Computed values

Measurements on AlAs (F-43m) find a = 5.66 Å (cubic, single crystal, 300 K). According to r2SCAN, AlAs (aluminum arsenide) in F-43m has an a of 5.675 angstrom.

According to LDA, the polar Pca2₁ phase of HfO$_{2}$ with 6.25 cat.% Ti (film orientation (111), biaxial strain +1%, alloy model: one Hf$_{30}$Ti$_{2}$O$_{64}$ SQS, domain state: single, tensor axes: 1 = long axis, 3 = P direction from the fluorite reference) (remark: not checked against measurements) has an elastic modulus C44 of 91 GPa, an elastic modulus C55 of 87 GPa and an elastic modulus C66 of 134 GPa.

At the r2SCAN level, the point defect C$_\text{i}$ in β-gallium(III) oxide (N↑ − N↓ equivalent to 1 μB at q = +1 and 0 μB at q = 0, higher-lying local minimum at q = +1) (remark: one charge is never the lowest (negative U); the host also self-traps holes; such barriers missed their lab check, and real ones can be far lower) shows a hole capture barrier from Marcus theory (initial charge state 0) of 0.19 eV.

According to scalar-relativistic r²SCAN, an isolated pair of neutral Ne and Re atoms (lowest electronic state found, the interaction energy over the bare nuclei's repulsion) (remark: not checked against measurements; lacks spin-orbit coupling, which matters here) has a screening function Φ(R = 0.9 Å) of 0.0104, a screening function Φ(R = 1 Å) of 0.00742, a screening function Φ(R = 1.1 Å) of 0.00529, a screening function Φ(R = 1.2 Å) of 0.00377, a screening function Φ(R = 1.3 Å) of 0.00262 and a screening function Φ(R = 1.4 Å) of 0.00184.

At the RPBE//r²SCAN+rVV10 level, the reaction H2O(g) → O(surface) + H2(g) on O-covered Cu(111) at a coverage of 18.2 O atoms/nm², starting from the clean surface (surface unit cell of 0.66 nm²) (remark: r2SCAN+rVV10 missed its lab check; a rebuilt layer, which a real surface needn't reach; r2SCAN+rVV10's magnetism here may be an artefact) shows an average reaction energy from zero to this coverage of 1.47 eV.

At the HSE06 on r²SCAN geometries level, an In atom (bonded to 5 O at 2.08 to 2.20 Å) in underdense amorphous InGaZnO$_{4}$ of density 4.75 g/cm³ (no defects, quench #1) (remark: such values missed their lab check, which had only other elements; a learned potential made the glass) shows a ¹¹⁵In C_Q of 246 MHz.

According to DD-RSH-CAM, the point defect Hf$_\text{Al}$ in corundum (aluminum oxide) has a nearest-neighbour Hf–O distance, charge state -3 of 1.99 angstrom, a hafnium displacement from the lattice site in the -3 charge state of 0.31 angstrom, a nearest-neighbour Hf–O distance, charge state -5 of 2.14 angstrom and a hafnium displacement from the lattice site in the -5 charge state of 0.33 angstrom.

At the r²SCAN+rVV10 level, the reaction Hf(NMe2)4 → C8H23HfN4* + H* (by C-H scission; Hf(NMe2)4 = tetrakis(dimethylamido)hafnium) at a full inhibitor layer of butanethiol (bound by BuSH → C4H9S* + ½ H2; 5.9 per nm²), less one molecule per cell, on pristine Mo(110) (1.54 nm² surface unit cell) (remark: not checked against measurements; a higher saddle may lie on the way; an unconfirmed saddle) shows a transition-state energy referenced to the reactants at infinite separation of 2.02 eV, a barrier height measured from the adsorbed state of 2.60 eV and a shift of the transition-state energy by the inhibitor, inhibited less uninhibited surface, each at its best site of 5.27 eV.